DFT results

compound, system, functional, slab LUMO energy relative to vacuum after the reaction step (any gaseous product removed) [eV]
(101) face of α-cristobalite (SiO2) bearing 4.9 single silanols (≡Si–OH) per square nanometre, "reaction O-SiF3* + H2O → O-SiF2(OH)* + HF (co-reactant's ligand exchange; following O-H* + SiF4 → O-SiF3* + HF; the grafted Si is bonded to one O of the surface), simulation cell of area 1.63 nm²", HSE06-D3(BJ)//r2SCAN+rVV10, -1.53